Computed values

r2SCAN gives RbAcNb2O7 (P4/mmm) a formation energy from the elements of -3.10 eV per atom.